Task: estimate the N12 result for a freestanding sheet of Pt4S2Se3Te3 (Cm) (thickness 1 layer).
Answer: computed energy gap 0.18 eV

Task: estimate the EAM (force field) result for an Ag3Al(11-20) slab (P-6m2) (8.7 Å slab).
Answer: E_surf 1.09 J m⁻²

Task: estimate the HISS result for Si-site Ni (Ni_Si) (3-fold site) in LaPtSi2 (C2/c) (substitution level 1/16).
Answer: average DOS within approximately ±0.4 eV of the Fermi level 0.302 states/eV per atom

Q: What does r2SCAN+D3(BJ)+SOC give for a neutral Nb-on-Ru antisite in NbRuIr2 (P4/mmm) (32-atom cell, from the pure elements)?
A: The formation energy is 0.19 eV.